Calculated properties

Cd$_{5}$Se$_{4}$Te (R3m) / SevenNet-0 (machine-learned potential) / V/N: 31.1 Å³ per atom
Li2ZnSiS2Te2 (C2) / vdW-DF-C09 / V/N: 23.0 Å³ per atom